Calculated properties

Crystal	Case	Method	Remark	Thermodynamic charge transition level ε(+2/0) referenced to the GaAs valence band maximum [eV]
V_O defect in the vicinity of the interface between HfO₂ and the Ga-terminated (001) surface of GaAs	0.4 Å into the amorphous HfO2 from interface 2, the lower cation-terminated (001) face of GaAs against HfO2, at a site bonded to 2 Ga + 1 Hf	TASK	one site in one model; one charge is only metastable; a lower structure may be missing; the same calculation in HSE06 missed its lab check	-0.10